Ni2P (P-62m); r²SCAN; density 7.54 g/cm³; energy above competing phases 33 meV/atom; cohesive energy 4.72 eV/atom; states at Fermi level 0.64 per eV per atom; vs experiment: density 7.331 g/cm³ (x-ray)
KSn2 (P-3m1); r²SCAN; density 4.17 g/cm³; cohesive energy 2.68 eV/atom; states at Fermi level 0.46 per eV per atom
Ni2Zn3 (P4132); r²SCAN; density 8.48 g/cm³; energy above competing phases 66 meV/atom; cohesive energy 2.91 eV/atom; states at Fermi level 0.61 per eV per atom
La3Y2N (P63/mmc); r²SCAN; density 5.92 g/cm³; cohesive energy 4.70 eV/atom
SrPt9Sb2P3 (P63/mmc); r²SCAN; density 12.79 g/cm³; energy above competing phases 89 meV/atom; cohesive energy 5.11 eV/atom; states at Fermi level 0.34 per eV per atom
LaNiPO (P4/nmm); r²SCAN; density 6.13 g/cm³; energy above competing phases -41 meV/atom; cohesive energy 5.83 eV/atom; states at Fermi level 0.33 per eV per atom
LiH3F4 (R3); r²SCAN; density 1.25 g/cm³
Li2BeC (P3m1); r²SCAN; density 1.41 g/cm³; energy above competing phases 277 meV/atom
Ca2ScNbO6 (R3); LDA; density 4.36 g/cm³
ZrPd3Zn2H (P4/mmm); r²SCAN; density 9.58 g/cm³; energy above competing phases 92 meV/atom; cohesive energy 3.89 eV/atom; states at Fermi level 0.39 per eV per atom
Chevrel phase LiMo6S8; r²SCAN; density 5.10 g/cm³; energy above competing phases 27 meV/atom; cohesive energy 4.82 eV/atom; states at Fermi level 0.52 per eV per atom
YScRu2Rh2 (Imm2); r²SCAN; density 8.84 g/cm³; energy above competing phases 112 meV/atom; cohesive energy 5.80 eV/atom; states at Fermi level 0.75 per eV per atom
ScTiIr5P2 (P4/mmm); r²SCAN; density 14.09 g/cm³; energy above competing phases -25 meV/atom; cohesive energy 6.64 eV/atom; states at Fermi level 0.27 per eV per atom
LuAg3Sc2S6 (P-31m); r2SCAN+rVV10; density 5.56 g/cm³; energy above competing phases 9 meV/atom; cohesive energy 4.87 eV/atom
chalcopyrite ZnSiAs2; r²SCAN; density 4.71 g/cm³; energy above competing phases -107 meV/atom; cohesive energy 3.24 eV/atom; vs experiment: density 4.7 g/cm³ (chalcopyrite)
RbBa2AgO4 (I4/mmm); r2SCAN+rVV10; density 6.11 g/cm³; energy above competing phases 18 meV/atom; cohesive energy 4.34 eV/atom
Cr2AlC MAX phase (P63/mmc); r²SCAN; density 5.27 g/cm³; energy above competing phases -14 meV/atom; cohesive energy 4.68 eV/atom; states at Fermi level 0.43 per eV per atom; vs experiment: density 5.21 g/cm³ (ceramic)
TaO2(ClO2) (P21); GGA-PBE; density 4.63 g/cm³; energy above competing phases 178 meV/atom; cohesive energy 5.15 eV/atom
alpha-LaS2 (P21/c); r²SCAN; density 4.81 g/cm³; energy above competing phases -8 meV/atom; cohesive energy 5.43 eV/atom; vs experiment: LaS2 (phase not stated): cohesive energy 377.81 kcal/mol; LaS2 (tetragonal): density 4.9 g/cm³
LiAlSiS4 (P222); r²SCAN; density 2.16 g/cm³; energy above competing phases 25 meV/atom; cohesive energy 4.24 eV/atom
HfMo2O8 (I-4m2); r²SCAN; density 5.36 g/cm³; energy above competing phases 134 meV/atom; cohesive energy 6.09 eV/atom
LiSbS2 (C2/m); r2SCAN+rVV10; density 3.64 g/cm³; cohesive energy 3.43 eV/atom
Lu3InZr2F20 (P1); r²SCAN; density 4.42 g/cm³; cohesive energy 5.68 eV/atom
LiBeI3 (C2/m); r2SCAN+rVV10; density 4.07 g/cm³; energy above competing phases 29 meV/atom; cohesive energy 2.88 eV/atom